Calculated properties

1. ScSb2Se3SBr in Cm: r²SCAN+D3(BJ)-ATM (remark: doubtful: it includes the strain energy of another functional's geometry) formation energy from the elements -1.0 eV/atom
2. PtCoSi2 in Pmc21: BEEF-vdW mean atomic volume 14 A^3/atom
3. Ga5PSb4 in I-4: DFT-LDA hole eff. mass (directional harmonic avg.) 0.066 m0
4. ZnNi2AuN in P4/mmm: PET-OMat-S (machine-learned potential) arithmetic mean of the Voigt and Reuss shear moduli 50.77 GPa, VRH Young's modulus 138.1 GPa, elastic stiffness c11 269.8 GPa, elastic stiffness c12 146.8 GPa, elastic stiffness c13 112.1 GPa, elastic stiffness c33 218.0 GPa
5. LN-type zinc tin trioxide: EV93 average electronic part of the relative permittivity 4.411, static refractive index n(0) averaged over directions 2.100
6. Nb5TaHf2S12 in P1: GFN1-xTB (tight binding) (remark: doubtful) conduction-band effective mass 2.09 m0
7. WAu5 in Cmmm, on the lattice of WIr5: HSE06 hybrid DFT (remark: without LO-TO splitting) maximum zone-center phonon frequency (no LO-TO splitting) 227 cm⁻¹
8. WPt4Al3 in P4/mmm: GGA-PBEsol elastic stiffness c44 86.61 GPa, isotropic Poisson ratio (VRH) 0.358, v_L (polycrystal) 4.670 km s⁻¹, transverse wave speed c_T in a polycrystalline solid 2.197 km s⁻¹, θ_D from elastic constants 302.3 K
9. CaTa2O6 in P-31m: DFT-LDA elastic stiffness c13 68.36 GPa, elastic stiffness c33 115.5 GPa, elastic stiffness c44 50.58 GPa, isotropic Poisson ratio (VRH) 0.298, v_L (polycrystal) 5.255 km s⁻¹, transverse wave speed c_T in a polycrystalline solid 2.819 km s⁻¹
10. Al3PSb2 in P3m1, external pressure of 3 GPa: r2SCAN meta-GGA mean atomic volume 25 A^3/atom
11. Pb2STe in R-3m, external pressure of 2 GPa: rVV10 mean atomic volume 30 A^3/atom
12. BiAgSrBa in F-43m: GGA-PBEsol v_L (polycrystal) 2.936 km s⁻¹, transverse wave speed c_T in a polycrystalline solid 1.665 km s⁻¹, θ_D from elastic constants 171.5 K
13. PtPdCd in C2/m: GGA-PBEsol N(E) within ~0.2 eV of E_F 0.561 states/eV per atom, arithmetic mean of the Voigt and Reuss shear moduli 53.48 GPa, VRH Young's modulus 145.9 GPa, isotropic Poisson ratio (VRH) 0.364, v_L (polycrystal) 4.167 km s⁻¹, transverse wave speed c_T in a polycrystalline solid 1.928 km s⁻¹
14. B2NP in I-42d: EV93 calculated direct band gap 2.559 eV
15. Ca2SCl2 in R-3m: PET-OMat-S+D3(BJ) (machine-learned potential) (remark: without LO-TO splitting) maximum zone-center phonon frequency (no LO-TO splitting) 293 cm⁻¹
16. Ni2Ge in P63/mmc, -1% biaxial strain in the (11-20) plane: HSE06 hybrid DFT calculated band gap 0.0 eV
17. Sn2HgMgP4 in I-4, uniaxial strain ε = +1.6% along [001]: MACE-MPA-0 (machine-learned potential) (remark: without LO-TO splitting) maximum zone-center phonon frequency (no LO-TO splitting) 346 cm⁻¹
18. HfSr2Se4 in Pbam: AM05 calculated band gap 1.0 eV
19. MgPb2S3 in P-3m1: r2SCAN meta-GGA density ρ 6.275 g/cm3, avg. NN distance r_NN 2.822 Å, a-axis length 4.022 Å, unit-cell parameter c 10.10 Å, average nearest-neighbor distance at the 6-coordinate Mg site 2.701 Å
20. In4BNP4 in R3m, same cell size and shape as Ga4BNP4: r2SCAN meta-GGA softest optical mode frequency at q = 0 (negative if unstable) -54.64 cm⁻¹
21. HfZrO4 in Pc: r²SCAN+D3(BJ)-ATM average electronic part of the relative permittivity 4.871, static refractive index n(0) averaged over directions 2.207
22. Zn4PdIr2 in I4/mmm: r²SCAN+SOC N(E) within ~0.2 eV of E_F 0.227 states/eV per atom
23. V2HfN in P4/nmm: vdW-DF-cx formation energy from the elements -1.1 eV/atom
24. Al2GaIn3N6 in P3m1, +1.2% equibiaxial strain in (0001): HSE06 hybrid DFT calculated band gap 1.7 eV